DFT results

We ran GGA-PBEsol on vanadium chromium magnesium boride (VCr$_{2}$MgB$_{4}$) (Pmmm) (remark: without LO-TO splitting) and found that its highest phonon wavenumber at q = 0 (without LO–TO splitting) is 883 cm⁻¹. When magnesium cobalt nickel oxide (MgCoNi$_{3}$O$_{8}$) (R$\bar{3}$m) is calculated with r²SCAN (remark: without LO-TO splitting), the highest phonon wavenumber at q = 0 (without LO–TO splitting) is 647 cm⁻¹. We ran PET-OMAD-S (machine-learned potential) on iridium gallium boride (Ir$_{2}$GaB$_{2}$) (I4/mmm) (remark: without LO-TO splitting) and found that its highest phonon wavenumber at q = 0 (without LO–TO splitting) is 654 cm⁻¹. When BaBiSbO$_{6}$ (P312) is calculated with GGA-PBEsol (remark: without LO-TO splitting), the highest phonon wavenumber at q = 0 (without LO–TO splitting) is 622 cm⁻¹. We ran PET-MAD-S 1.6 (machine-learned potential) on calcium lanthanum selenide (CaLaSe$_{2}$) (P4/mmm) (remark: without LO-TO splitting) and found that its highest phonon wavenumber at q = 0 (without LO–TO splitting) is 188 cm⁻¹. We ran GGA-PBEsol on FeMgIn3 (Pm-3m) (remark: not the ground state; doubtful; without LO-TO splitting) and found that its highest phonon wavenumber at q = 0 (without LO–TO splitting) is 303 cm⁻¹. When ScSeCl (Pmmn) is calculated with PET-OMAD-S+D3(BJ) (machine-learned potential) (remark: without LO-TO splitting), the highest phonon wavenumber at q = 0 (without LO–TO splitting) is 325 cm⁻¹. We ran GGA-PBEsol on the Y-Rh-Zn compound YRh$_{2}$Zn$_{3}$ (P6/mmm) (remark: without LO-TO splitting) and found that its highest phonon wavenumber at q = 0 (without LO–TO splitting) is 269 cm⁻¹. We ran LDA on the Fe-Pd-Ni compound FePdNi$_{6}$ (P4/mmm) (remark: without LO-TO splitting) and found that its highest phonon wavenumber at q = 0 (without LO–TO splitting) is 296 cm⁻¹. We ran MACE-MPA-0 (machine-learned potential) on the Mn-Al compound Mn$_{2}$Al (I4/mmm) (remark: without LO-TO splitting) and found that its highest phonon wavenumber at q = 0 (without LO–TO splitting) is 260 cm⁻¹. When lithium hafnium sulfide (Li$_{4}$HfS$_{4}$) (I$\bar{4}$2m) is calculated with r²SCAN (remark: without LO-TO splitting), the highest phonon wavenumber at q = 0 (without LO–TO splitting) is 448 cm⁻¹. When Mg3CdPbSeTe4 (Cm) is calculated with MACE-MPA-0 (machine-learned potential) (remark: without LO-TO splitting), the highest phonon wavenumber at q = 0 (without LO–TO splitting) is 249 cm⁻¹. We ran MACE-MPA-0 (machine-learned potential) on Co4PdMn (Cm) (remark: without LO-TO splitting) and found that its highest phonon wavenumber at q = 0 (without LO–TO splitting) is 217 cm⁻¹. We ran MACE-MPA-0 (machine-learned potential) on Co5Ge (P-3m1) (remark: without LO-TO splitting) and found that its highest phonon wavenumber at q = 0 (without LO–TO splitting) is 230 cm⁻¹. When the Sc-Pt-Ga compound Sc$_{2}$Pt$_{9}$Ga (P4/mmm) is calculated with GGA-PBEsol (remark: without LO-TO splitting), the highest phonon wavenumber at q = 0 (without LO–TO splitting) is 265 cm⁻¹. We ran PET-OMat-S (machine-learned potential) on AuNiS2 (P2/c) (remark: without LO-TO splitting) and found that its highest phonon wavenumber at q = 0 (without LO–TO splitting) is 365 cm⁻¹. When AuCd2InSe4 (I-42m) is calculated with PET-OMAD-S+D3(BJ) (machine-learned potential) (remark: without LO-TO splitting), the highest phonon wavenumber at q = 0 (without LO–TO splitting) is 210 cm⁻¹. When the Li-Mn-Au-Zn compound LiMnAu$_{4}$Zn$_{2}$ (P4/mmm) is calculated with PET-OMat-S (machine-learned potential) (remark: not the ground state; without LO-TO splitting), the highest phonon wavenumber at q = 0 (without LO–TO splitting) is 332 cm⁻¹. When the Zr-Co-Ga compound Zr$_{4}$CoGa$_{3}$ (Pmm2) is calculated with PET-OMat-S (machine-learned potential) (remark: without LO-TO splitting), the highest phonon wavenumber at q = 0 (without LO–TO splitting) is 256 cm⁻¹. When zirconium gallium carbide (Zr$_{3}$GaC) (Pm$\bar{3}$m) is calculated with HSE (remark: without LO-TO splitting), the highest phonon wavenumber at q = 0 (without LO–TO splitting) is 613 cm⁻¹. We ran GGA-PBEsol on the Ta-Pd-Pt compound Ta$_{3}$PdPt$_{2}$ (P4/mmm) (remark: without LO-TO splitting) and found that its highest phonon wavenumber at q = 0 (without LO–TO splitting) is 186 cm⁻¹. We ran r²SCAN on Mg2Hg3Te5 (I-4m2) (remark: without LO-TO splitting) and found that its highest phonon wavenumber at q = 0 (without LO–TO splitting) is 272 cm⁻¹. When Al$_{7}$PN$_{2}$Sb$_{4}$ (R3m) is calculated with PET-OMAD-S (machine-learned potential) (remark: without LO-TO splitting), the highest phonon wavenumber at q = 0 (without LO–TO splitting) is 706 cm⁻¹. We ran PET-MAD-S 1.6 (machine-learned potential) on BeAg2GeTe4 (Ama2) (remark: without LO-TO splitting) and found that its highest phonon wavenumber at q = 0 (without LO–TO splitting) is 435 cm⁻¹.